DFT results

HSE06 gives the (11-20) surface of ScAuSi (P-6m2) (8.4 Å film) a work function Φ of 4.22 eV.

HISS predicts that the (11-20) surface of Sc4GaAlN2 (P-6m2) (8.0 Å film) has a work function Φ of 2.79 eV.

PBEsol gives the (110) surface of V4CrCo (P4/mmm) (6.1 Å film) a near-Fermi-level density of states (DOS, window half-width ≈ 0.2 eV) of 1.312 states/eV per atom, a spin polarization near the Fermi level of 9.78 % and a largest on-site spin moment of 0.920 μB.

PBEsol gives SrIr₂Ge₂ (I4/mmm) a near-Fermi-level density of states (DOS, window half-width ≈ 0.2 eV) of 0.277 states/eV per atom.

HSE06 predicts that a ScHfN₂(11-20) slab (R-3m) (6.3 Å film) has a work function Φ of 3.01 eV.

PBEsol+DMFT predicts that NiAuTe₄ (P2/m) has a maximum long-time d-shell magnetic moment in the paramagnetic phase of 0.156 μB and a largest unscreened (instantaneous) d-shell local moment of 1.029 μB.

SevenNet-l3i5 (machine-learned potential) gives Ba2AgO4 (I4/mmm) a V/N of 17.1 Å³/atom.

PBEsol predicts that Ni4ZrTi3 (I4/mmm) has a net spin moment of 0.03 Bohr magnetons per atom.

r²SCAN gives an YNiO₃(100) slab (Pnma) (5.5 Å film) an average nearest-neighbor distance of 1.923 Å, a height difference between the highest and lowest nuclei in the film of 4.571 Å and a shortest interatomic distance of 1.828 Å.

HSE06 gives TiTaNiAu (P4mm) a calculated band gap of 0.00 eV.

PBEsol+DMFT predicts that NbPdZn₂ (P4/mmm) has a maximum long-time d-shell magnetic moment in the paramagnetic phase of 0.096 μB, a largest unscreened (instantaneous) d-shell local moment of 1.778 μB and a quasiparticle mass enhancement 1/Z of 1.088.

r²SCAN+rVV10 gives Zn substituting for Al in BaSrPdAl (R3m) (1 in 7) a substitutional energy of 0.06 eV.

vdW-DF-cx gives P substituting for C in Hf2ZnC (P63/mmc) (1 in 8) a near-Fermi-level density of states (DOS, window half-width ≈ 0.4 eV) of 0.603 states/eV per atom.

HSE06 predicts that a Fr₂PtH₂(100) slab (I4/mmm) (4.4 Å film) has an electron affinity of 1.04 eV.

PBEsol predicts that an Al₆PAs₅(100) slab (C2) (17.9 Å film) has an electron affinity of 4.54 eV.

SevenNet-0 (machine-learned potential) predicts that CsSrCaO6I (R3) has a G_Hill of 26.44 GPa, a Hill Young's modulus E_H of 69.73 GPa, a c11 of 107.5 GPa, a c12 of 52.24 GPa, a c13 of 40.40 GPa and a c33 of 97.89 GPa.

vdW-DF-C09 predicts that neutral Zr_{Au} (next to 5 Au, 1 Sc and 4 Zr) in ScZr₂Au₆ (C2/m) (27-atom cell, from the pure elements) (remark: doubtful: it includes the strain energy of another functional's geometry) has a defect formation enthalpy ΔH_f of 1.15 eV.

N12 predicts that a neutral F vacancy in AgCuF6 (P312) (24-atom cell, from the pure elements) (remark: doubtful: it includes the strain energy of another functional's geometry) has a defect formation enthalpy ΔH_f of 1.10 eV.

r²SCAN predicts that an YAgAl(11-20) slab (P-6m2) (11.4 Å film) has an average nearest-neighbor distance of 2.800 Å and a shortest interatomic distance of 2.622 Å.

PET-OMAD-S (machine-learned potential) gives neutral V_{Al} (8-fold site) in RhPt₄Al₅ (P4/m) (30-atom cell, from the pure elements) (remark: doubtful: it relaxed to a cell whose proportions differ from the given one's by over 8%) a defect formation enthalpy ΔH_f of 1.09 eV.

r²SCAN+SOC gives the (100) surface of NbPd (C2/m) (13.6 Å film) a surface energy of 1.94 J m-2.

PBEsol predicts that a neutral Ru-on-Ta antisite in TaRu5Al4 (P4/mmm) (40-atom cell, from the pure elements) has a defect formation enthalpy ΔH_f of 2.18 eV.

PET-OMAD-S (machine-learned potential) gives a RuSn₄(110) slab (Ccce) (10.9 Å film) a surface energy of 0.85 J m-2.

HSE06+D3(BJ) gives a nanosheet of HfSSe (P2₁/m) (1 layer) a spectral absorptance of the suspended film at a wavelength of 589 nm of 0.400 % and a spectral absorptance of the suspended film at a wavelength of 193 nm of 15.03 %.